First-principles data

When the formation of rearranged Zr(SiCl3)Cl2⁻ and neutral Cl by DEA to Zr(SiCl3)Cl3 in the gas phase is calculated with ωB97M-V//ωB97X-D3(BJ) (remark: not checked against measurements), the thermochemical threshold energy at 0 K is 0.84 eV.
When a Zn atom (bonded to 3 O; to 4 O without the defect; 2.47 Å from the defect) at an O vacancy holding one H (charge -1; as H on metal; the missing O was bonded to 2 Ga and 2 Zn; nearest metals Ga at 1.8 Å, Zn at 2.5 Å, Ga at 2.9 Å, In at 3.3 Å and Zn at 3.5 Å) in low-density a-InGaZnO4 (ρ = 5.24 g/cm³) is calculated with LAK on r2SCAN geometries (remark: such values missed their lab check; a learned potential made the glass; it may ionize in a larger cell; metals trap two of the electrons, and in HSE06 such forms are almost never as stable as charge +1; includes a lasting rearrangement of the glass), the quadrupole coupling C_Q of ⁶⁷Zn is 53.4 MHz.
We ran PBE0-D3(BJ)//ωB97X-D3(BJ) on the WCl + H⁺ + 2e⁻ channel in the electron ionization of gas-phase WHCl (remark: not checked against measurements) and found that its thermochemical threshold energy at 0 K is 16.53 eV.
We ran LDA on wurtzite ZnO with Li on 25% of the cation sites and Sc on 25% of the cation sites (stress-free, one quasi-random Zn24Li12Sc12O48 cell, single domain) (remark: the same calculation in r2SCAN+rVV10 missed its lab check) and found that its piezoelectric constant d33,f of a clamped film (along c) is 27.47 pm/V.
We ran r2SCAN+rVV10 on a surface Si atom (bonded to 4 Ni and Si, and to Al of the adsorbate; 0.1 Å above the adsorbate-free surface's top heavy atom; one of 2 alike) beside reacted AlMeCl2 (split into AlCl2 (on Ni and Si) and CH3 (on Si)) on bare NiSi(010), in the setting Pnma, whose b is the shortest axis (coverage 0.89 per nm²) (remark: the thin slab distorts; the surface is metastable, as it has a lower form; other products may be lower) and found that its shortest bond length Si-Ni is 2.33 Å, its longest bond length Si-Ni is 2.47 Å, its bond length Si-Si is 2.44 Å and its bond length Si-Al (to the adsorbate) is 2.45 Å.
We ran CCSD(T)//PBE0-D3(BJ) on the gas-phase reaction Al(N(CH3)2)2(EtCp) → Al(N(CH3)2)2 + EtCp (remark: not checked against measurements) and found that its reaction enthalpy at 298 K is 313.6 kJ/mol.
When the reaction Mo(CO)5* + H2 → Mo(CO)5(H2) (which leaves the surface) on amorphous WO3 with 4.1 OH per nm² (a model of tungsten's native oxide), carrying the product of Mo(CO)6 → Mo(CO)5* + CO (surface cell area 1.46 nm², p = 10 Pa) is calculated with transition-state theory on optB88-vdW//r2SCAN+rVV10 (remark: not checked against measurements; one patch of a glass that a learned potential made; the precursor's own reaction is doubtful), the Arrhenius activation energy of the reaction from the adsorbed state (250 °C) is 0.60 eV, the log10 of the rate constant of the reaction from the adsorbed state in s⁻¹ (250 °C) is 5.9, the log10 of the reverse rate constant in s⁻¹ (250 °C) is 10.0, the log10 of the rate constant of desorption of the gaseous product in s⁻¹ (250 °C) is 12.3 and the log10 of the reaction probability per collision (250 °C) is -6.4.
We ran rev-vdW-DF2 on the reaction Al(C2H5)3I* → Al(C2H5)2I* + C2H5* on Al-terminated θ-CuAl2(001) (remark: this method missed its lab check; the saddle is mainly another motion than the bond's breaking) and found that its activation barrier from the adsorbed reactant is 0.38 eV.
When CH2C(O)O_ads on molybdenum (110) is calculated with rev-vdW-DF2, the shortest bond from adsorbate C to surface Mo is 2.42 Å, the shortest bond from adsorbate O to surface Mo is 2.17 Å, the C-H bond length within the adsorbate is 1.09 Å, the C-C bond length within the adsorbate is 1.39 Å and the C-O bond length within the adsorbate is 1.35 Å.
When the Ti-H pair (Ti on Cu's site and interstitial H) in Cu (Fm-3m) (108-site supercell, 3.15 Å apart, sharing 3 host neighbours, H beside 6 Cu) is calculated with r²SCAN (remark: not checked against measurements), the binding energy (positive if they attract) is -0.105 eV.
We ran r2SCAN+rVV10 on an O atom (bonded to S) of intact adsorbed MeSO3H on dried a-SiO2 with strained, exposed Si atoms and 1.4 free OH groups per nm² (at a coverage of 0.69/nm²) (remark: one small patch, and a learned potential made the glass; the surface is metastable, as it has a lower form; at best metastable, as a reacted form is lower) and found that its bond length O-S is 1.42 Å and its height above the adsorbate-free surface's top heavy atom is 2.3 Å.
When an isolated slab with 2 metal-atom layers built from bulk ferroelectric Pca21 HfO2 in the (111) orientation (c as polar axis, both surfaces F-substituted, each with 4 × (2 F for one O) per 45 Å², P+ and P− faces as cut) is calculated with r2SCAN+rVV10 (remark: not checked against measurements; the film left that phase as it relaxed, and what it became depends on the search; the phase may yet survive in DFT), the excess stress per face along the cell's 7.11 Å edge (positive if tensile) is -1.37 N/m, the excess stress per face perpendicular to the cell's 7.11 Å edge (positive if tensile) is 0.48 N/m and the magnitude of the shear excess stress per face along the cell's 7.11 Å edge is 0.10 N/m.
When Sb on Si's site next to interstitial C in diamond cubic Si (Fd-3m) (charge +1, Cs symmetry) is calculated with r²SCAN, the mean distance from C to 2 Si neighbours (for the defect's C, 64-site cell, one k-point) is 1.751 Å and the net spin moment is 0 μB.
We ran harmonic transition-state theory on rev-vdW-DF2 on the reaction Ni(acac)2* + H* → Ni(acac)* + Hacac* on Al/Ni-terminated NiAl(110) (Hacac: acetylacetone (enol), acac: acetylacetonate) (remark: this method missed its lab check on barriers; only an estimate, as no saddle converged) and found that its log10 of the forward rate constant in s⁻¹ (200 °C, per site at unit coverages) is 2.8, its log10 of the forward rate constant in s⁻¹ (300 °C, per site at unit coverages) is 4.5, its log10 of the forward rate constant in s⁻¹ (400 °C, per site at unit coverages) is 5.7 and its log10 of the backward rate constant in s⁻¹ (300 °C, per site at unit coverages) is 8.5.
When gaseous MoO2Br⁺ (singlet, cation of: bromodioxomolybdenum) is calculated with ωB97X-D3(BJ), the harmonic wavenumber (mode 1 of 6 in ascending order) is 191 cm-1, the harmonic wavenumber (mode 2 of 6 in ascending order) is 198 cm-1, the harmonic wavenumber (mode 3 of 6 in ascending order) is 343 cm-1, the harmonic wavenumber (mode 4 of 6 in ascending order) is 428 cm-1, the harmonic wavenumber (mode 5 of 6 in ascending order) is 1097 cm-1 and the harmonic wavenumber (mode 6 of 6 in ascending order) is 1147 cm-1.
We ran PBEsol ΔSCF on r2SCAN geometries on the O-O pair (O_C–O_i) in 4H-SiC (4H polytype, charge 0, on the C site with 4 Si at 1.89 Å, atom: Si with 1 O at 1.62 Å and 3 C at 1.85 to 1.90 Å, 1.6 Å from the defect) (remark: such values missed their lab check; the frozen core may make Si's shifts 10 to 20% too large) and found that its core-level Si 2p binding-energy shift (relative to the same site in the perfect crystal) is 0.43 eV and its core-level Si 2p binding-energy shift (relative to the mean over Si's sites in the perfect crystal) is 0.41 eV.
When the gas-phase reaction AlMeCl2 + H2O → AlMeCl(OH) + HCl is calculated with ωB97M(2)//ωB97M-V (remark: not checked against measurements; the saddle lies below the separated products; the reactants first form a complex; the barrier from the reactants' complex may be much higher), the activation enthalpy at 298 K (one step, from separated reactants) is -8.4 kJ/mol.
When the reaction Sc* + 3 F* + HBr(g) → Sc vacancy + ScF2Br(g) + HF(g) at a top Sc atom (originally bonded to 5 F) on five-coordinate site of ScF3(100) (1.62 nm² surface cell) is calculated with r2SCAN+rVV10 (remark: this method missed its lab check on which materials etch; the vacancy's form may be peculiar to r2SCAN+rVV10), the overall reaction energy per atom removed is 5.47 eV.
We ran rev-vdW-DF2 on Co(iPr-amd)2 adsorbed on Co/Si-terminated CoSi(100) (iPr-amd: N,N'-diisopropylacetamidinate) (remark: close to its periodic image, so may depend on the cell's size) and found that its longest Co-N bond length within the adsorbate is 2.19 Å.
When the gas-phase reaction Si(SiMe3)Cl3 → SiCl3 + SiMe3 is calculated with PBE0-D3(BJ), the bond dissociation enthalpy at 298 K is 335.6 kJ/mol and the reaction entropy at 298 K and 1 bar is 183 J/(mol K).
We ran ωB97M-V/C-PCM//B3LYP-D4 on the aqueous cleavage of the Si-Si bond of Si(OH)-Si across the dimer of a nine-atom cage cut from Si(100) and capped with H (a cluster model of silicon) by F⁻ (3 extra explicit H2O, [etchant] = 1 M, associative pathway) (remark: this method missed its lab check) and found that its Gibbs energy of the product complex relative to the separated reactants (25 °C) is -59.6 kJ/mol.
When an O atom (bonded to 1 In, 1 Ga and 2 Zn; 3.91 Å from the defect) at interstitial H (charge +1; as a hydroxyl; nearest metals Zn at 2.2 Å, Ga at 2.4 Å, In at 2.5 Å, In at 2.8 Å and In at 2.9 Å) in amorphous 5:1:3 indium-gallium-zinc oxide is calculated with r²SCAN (remark: such values missed their lab check; a learned potential made the glass), the quadrupole coupling C_Q of ¹⁷O is 4.48 MHz and the field-gradient asymmetry η is 0.34.
When gaseous Co(MeCp)2⁻ (anion of: bis(methylcyclopentadienyl)cobalt) is calculated with ωB97M-V//ωB97X-D3(BJ), the ground-state spin multiplicity is 3.
We ran r²SCAN on an O atom (bonded to 2 In and 1 Ga; to 3 In and 1 Ga without the defect; 3.72 Å from the defect) at interstitial H (charge -1; as a hydroxyl; nearest metals Ga at 2.4 Å, In at 2.6 Å, In at 2.7 Å, In at 2.8 Å and In at 3.2 Å) in amorphous 4:1:1 indium-gallium-zinc oxide (remark: not checked against measurements; a learned potential made the glass; metals trap two of the electrons, and in HSE06 such forms are almost never as stable as charge +1; includes a lasting rearrangement of the glass; without the cell's charged background, about 0.2 eV higher per unit of positive charge; with the core hole its sign may differ) and found that its initial-state O 1s binding-energy shift (relative to its element's mean in the defect-free film) is 0.10 eV and its initial-state O 1s binding-energy shift (relative to the same atom without the defect) is -0.20 eV.
When the reaction O-H* + Hf(OiPr)4 → O-Hf(OiPr)3* + iPrOH (Hf(OiPr)4 = tetraisopropoxohafnium) on Cu2O(100) with 5.6 bridging OH per nm² (a model of copper's native oxide) (1.43 nm² cell, gas at 10 Pa) is calculated with transition-state theory on optB88-vdW//r2SCAN+rVV10 (remark: r2SCAN+rVV10 missed its lab check on sticking probabilities; crowded by its periodic images; includes a rearrangement of the surface), the log10 of the net rate per site in s⁻¹, ignoring competing reactions (150 °C) is 4.1, the log10 of the net rate per site in s⁻¹, ignoring competing reactions (250 °C) is 4.1, the log10 of the net rate per site in s⁻¹, ignoring competing reactions (350 °C) is 4.0 and the log10 of the net rate per site in s⁻¹, ignoring competing reactions (450 °C) is 4.0.
When Ni3Sb (Pmmn) (with the a axis shorter than b) is calculated with r²SCAN (remark: not checked against measurements), the product ρλ of resistivity and mean free path (constant mean free path, along a) is 6.82 ×10⁻¹⁶ Ω m², the product ρλ of resistivity and mean free path (constant mean free path, along b) is 11.4 ×10⁻¹⁶ Ω m², the product ρλ of resistivity and mean free path (constant mean free path, along c) is 8.75 ×10⁻¹⁶ Ω m² and the product ρλ of resistivity and mean free path (constant mean free path, averaged over directions) is 8.61 ×10⁻¹⁶ Ω m².
We ran PBEsol with a finer k-mesh on r2SCAN+rVV10 geometries on a w-Al0.67Sc0.33N(0001) capacitor (Mo(110) electrodes, shorted, V = 0) (6 cation monolayers, alloy ordered with zigzag chains of the minor cation, misfit taken up by straining the bcc Mo, atomically abrupt interfaces, no domain walls) (remark: the same calculation in r2SCAN+rVV10 missed its lab check; the film is so thin that its interfaces distort its middle; includes any change in the interface's bonding) and found that its change in the electron barrier on polarization switching (pointing away from the electrode minus toward it) is -0.46 eV.
We ran r2SCAN + spin-orbit coupling on L1₁-ordered PtCu (r2SCAN lattice parameters and atomic positions) and found that its ballistic conductance per area (across the (0001) plane) is 0.449 ×10¹⁵ S/m², its ballistic conductance per area (across the (10-10) plane) is 0.931 ×10¹⁵ S/m², its ballistic conductance per area (across the (11-20) plane) is 0.975 ×10¹⁵ S/m² and its ballistic conductance per area (across the (10-11) plane) is 0.934 ×10¹⁵ S/m².
We ran r²SCAN on an additional Cl atom in a-Ta36Si14N50 (in one cell, at the highest saddle of the easiest endless path, with nearby atoms Si 2.12, N 2.29, Ta 2.45, Ta 2.85, Ta 3.09 Å away, without zero-point energy) (remark: not checked against measurements; the glass itself settled at a site, which makes this unsure; for H in metallic glasses such barriers are mostly above the measured ones; a learned potential made the glass) and found that its activation energy of diffusion is 4.24 eV.
We ran PBEsol on an unsupported (110) film with a thickness of 1.8 nm, made of Pt (Fm-3m) (13 monolayers, 300 K, transport along [001]) (remark: not checked against measurements) and found that its ballistic conductance per width (Fermi level shifted by -0.2 eV) is 37.9 G₀/nm, its ballistic conductance per width (Fermi level shifted by -0.1 eV) is 41.9 G₀/nm, its ballistic conductance per width (Fermi level shifted by +0.1 eV) is 33.5 G₀/nm and its ballistic conductance per width (Fermi level shifted by +0.2 eV) is 27.6 G₀/nm.
We ran rev-vdW-DF2 on cyclo[CCCCHCH] adsorbed on Sc/Si-terminated ScSi(010) (axes c < a < b) and found that its net Bader charge on the adsorbate is -2.45 e, its work function change on adsorption (one adsorbate per 1.16 nm²) is 0.61 eV and its highest harmonic wavenumber of the adsorbate is 3078 cm-1.
We ran r2SCAN+rVV10 on the reaction O-H* + InCp → O-In* + CpH (first ligand exchange) on OH-covered bixbyite In2O3(111), bridging OH site density 3.4 per nm² (1.78 nm² surface cell) (remark: this method missed its lab check on barriers; a higher saddle may lie on the way; a lower path may exist) and found that its activation barrier (from the adsorbed state) is 1.45 eV, its transition-state energy (relative to the separated reactants) is -0.01 eV and its reverse barrier (from the adsorbed products) is 0.73 eV.